DFT results

Task: estimate the DFT-r2SCAN result for Mg₄Sc₃TiRh₄Pt₄ [P4̄2m, no. 111].
Answer: calculated density 9.669 g/cm³, ⟨dNN⟩ 2.695 angstrom, lattice constant a 6.422 angstrom, lattice constant c 6.129 angstrom, average distance d_avg from Sc to the 14 nearest atoms 2.930 angstrom and average distance d_avg from Ti to the 14 nearest atoms 2.884 angstrom

Task: estimate the DFT-HSE06 result for PbF₃ [I4/mmm, no. 139].
Answer: calculated density 4.793 g/cm³, ⟨dNN⟩ 2.117 angstrom and average distance d_avg from Pb to the 6 nearest atoms 2.253 angstrom

Task: estimate the DFT-r2SCAN result for Ca₃Nb₃Ir₆AlZn₂ [F222, no. 22].
Answer: calculated density 9.890 g/cm³, ⟨dNN⟩ 2.669 angstrom, lattice constant a 5.858 angstrom, lattice parameter b 11.15 angstrom, lattice constant c 17.58 angstrom and average distance d_avg from Al to the 4 nearest atoms 2.526 angstrom

Q: What does DFT-PBEsol give for ordered Hf₀.₅Zr₀.₅Pt₈ [C2/m, no. 12]?
A: The calculated density is 20.29 g/cm³, the ⟨dNN⟩ is 2.776 angstrom, the lattice constant a is 9.258 angstrom, the lattice parameter b is 8.390 angstrom, the lattice constant c is 7.892 angstrom and the angle β between the conventional lattice vectors a and c is 115.1 deg.

Q: What does DFT-r2SCAN give for Sr₄Ca₄Si₃Ge [I4mm, no. 107]?
A: The calculated density is 2.937 g/cm³, the ⟨dNN⟩ is 3.070 angstrom, the lattice constant a is 6.983 angstrom, the lattice constant c is 15.48 angstrom, the average distance d_avg from Ge to the 5 nearest atoms is 3.060 angstrom and the average distance d_avg from Si to the 5 nearest atoms is 3.055 angstrom.

Task: estimate the rev-vdW-DF2 result for RuAg₂SOF₄ [Cm, no. 8].
Answer: calculated density 5.521 g/cm³, ⟨dNN⟩ 2.028 angstrom, lattice parameter b 5.431 angstrom, lattice constant c 6.003 angstrom, angle β between the conventional lattice vectors a and c 125.0 deg and average O nearest-neighbor distance 1.785 angstrom

Q: What does DFT-r2SCAN give for Ta3Nb2VN3 [Cm]?
A: The calculated density is 11.73 g/cm³, the ⟨dNN⟩ is 2.101 angstrom, the lattice constant a is 5.223 angstrom, the lattice parameter b is 9.096 angstrom, the lattice constant c is 4.899 angstrom and the angle β between the conventional lattice vectors a and c is 91.36 deg.

Q: What does DFT-HSE06 give for BaSrAl₂Nb₂O₁₀ [C2, no. 5]?
A: The calculated density is 4.760 g/cm³, the ⟨dNN⟩ is 1.912 angstrom, the lattice constant a is 6.968 angstrom, the lattice parameter b is 9.213 angstrom, the lattice constant c is 7.477 angstrom and the angle β between the conventional lattice vectors a and c is 114.8 deg.

Task: estimate the DFT-r2SCAN result for RbTlTaSBr₅ [Imm2, no. 44].
Answer: calculated density 5.237 g/cm³, ⟨dNN⟩ 2.747 angstrom, average distance d_avg from Tl to the 12 nearest atoms 3.702 angstrom and average distance d_avg from Rb to the 12 nearest atoms 3.701 angstrom

Q: What does DFT-PBEsol give for CaNb₂IrPt [Fmm2, no. 42]?
A: The calculated density is 9.911 g/cm³, the ⟨dNN⟩ is 2.725 angstrom, the average distance d_avg from Ir to the 5 nearest atoms is 2.562 angstrom and the average distance d_avg from Pt to the 5 nearest atoms is 2.595 angstrom.

Task: estimate the DFT-HSE06 result for Cs2K2CdAs2 [R-3m].
Answer: calculated density 3.261 g/cm³, ⟨dNN⟩ 3.136 angstrom, lattice constant a 5.962 angstrom, lattice constant c 30.09 angstrom and average As nearest-neighbor distance 2.491 angstrom

Q: What does DFT-r2SCAN give for PtCu₂Ni₄ [P1̄, no. 2]?
A: The calculated density is 11.44 g/cm³, the ⟨dNN⟩ is 2.491 angstrom, the lattice constant a is 4.380 angstrom, the lattice parameter b is 4.386 angstrom, the lattice constant c is 4.417 angstrom and the average distance d_avg from Ni to the 12 nearest atoms is 2.532 angstrom.

Q: What does DFT-r2SCAN give for Ag2Ge4As5P [P1]?
A: The calculated density is 5.409 g/cm³, the ⟨dNN⟩ is 2.424 angstrom, the lattice constant a is 6.904 angstrom, the lattice parameter b is 6.988 angstrom, the lattice constant c is 7.016 angstrom and the average distance d_avg from P to the 4 nearest atoms is 2.396 angstrom.

Task: estimate the DFT-HSE06 result for In5AlP6 [R3].
Answer: calculated density 4.412 g/cm³, ⟨dNN⟩ 2.473 angstrom, lattice constant a 7.119 angstrom, lattice constant c 20.24 angstrom and average distance d_avg from P to the 4 nearest atoms 2.523 angstrom

Q: What does DFT-HSE06 give for CaCdOS [Pmm2, no. 25]?
A: The calculated density is 4.537 g/cm³, the ⟨dNN⟩ is 2.355 angstrom, the lattice constant a is 3.827 angstrom, the lattice parameter b is 4.493 angstrom, the lattice constant c is 8.536 angstrom and the average Ca nearest-neighbor distance is 2.240 angstrom.

Q: What does r2SCAN+rVV10 give for ordered SnSe₀.₈₇₅S₀.₁₂₅ [P1, no. 1]?
A: The calculated density is 5.916 g/cm³, the ⟨dNN⟩ is 2.709 angstrom, the lattice constant a is 7.614 angstrom, the lattice parameter b is 7.626 angstrom, the lattice constant c is 8.334 angstrom and the average distance d_avg from S to the 3 nearest atoms is 2.658 angstrom.